crystal & symmetry & case & theory & remark & result \\
\hline
Zr6Ge2N & P-31m & -2% biaxial strain in the (11-20) plane & r2SCAN & - & strain normal to the (11-20) plane 2.464 % \\
N$_{3}$OTaY$_{2}$ & Immm & under an applied pressure of 10 GPa & vdW-DF3-opt1 & - & calculated band gap 0.00 eV \\
Br$_{3}$N$_{3}$W$_{2}$ & Pm & cell parameters taken from W$_{2}$N$_{3}$I$_{3}$ & rev-vdW-DF2 & - & calculated band gap 0.00 eV \\
Ir$_{3}$Ta & Pmmn & - & PBEsol & - & density of states within about 0.4 eV of the Fermi level 0.606 states/eV per atom; shear modulus (Hill average) 198.4 GPa; Young's modulus (Hill average) 500.6 GPa; highest zone-centre vibration of the computed cell 197.9 cm⁻¹; Poisson's ratio (Hill average) 0.262; longitudinal speed of sound in a polycrystal 5.360 km/s \\
Mo$_{2}$Se$_{2}$TaTe$_{4}$ & P3m1 & - & vdW-DF-cx & - & density of states within about 0.2 eV of the Fermi level 0.477 states/eV per atom \\
C$_{17}$H$_{15}$NO$_{4}$ & P1 & - & HSE06+D3(BJ) & doubtful: it includes the strain energy of another functional's geometry & energy of formation -0.12 eV/atom \\
B$_{4}$N$_{3}$P & Amm2 & - & GFN1-xTB (tight binding) & - & longitudinal speed of sound in a polycrystal 13.57 km/s; transverse speed of sound in a polycrystal 8.461 km/s; elastic Debye temperature 1421 K \\
Ca$_{4}$GeS$_{6}$Sn & C2/m & - & r2SCAN & - & energy of formation -1.72 eV/atom \\
VMnFeIn & F-43m & - & PBEsol & doubtful & bulk modulus 197 GPa \\
HfZrB4 & P6/mmm & - & PBEsol & - & density of states within about 0.2 eV of the Fermi level 0.102 states/eV per atom \\
Nb$_{9}$Ta$_{2}$ & C2/m & +1.5% axial strain in the [001] direction & PET-OMAD-S (machine-learned potential) & - & energy relative to the unstrained cell 0.594 meV/atom; uniaxial stress, positive in tension 0.724 GPa \\
S$_{3}$SrY$_{2}$ & Immm & - & rSCAN & doubtful: it includes the strain energy of another functional's geometry & energy of formation -2.29 eV/atom \\
AlPd$_{3}$ & Cmmm & cell parameters taken from Ni$_{3}$Al & HSE06 & doubtful & mean Fermi velocity 6.568 10⁵ m/s \\
BaSr2Zn3O6 & C2 & - & r2SCAN & - & volume 15.7 Å³/atom \\
Sb2Se2Te & R-3m & +2% uniaxial strain along [11-20], other dimensions held & r2SCAN+D3(BJ) & - & energy relative to the unstrained cell 2.908 meV/atom; uniaxial stress, positive in tension 1.590 GPa \\
Ga$_{2}$MnNiRh$_{2}$Ti$_{2}$ & P-4m2 & - & PET-OMat-S (machine-learned potential) & - & bulk modulus 181 GPa \\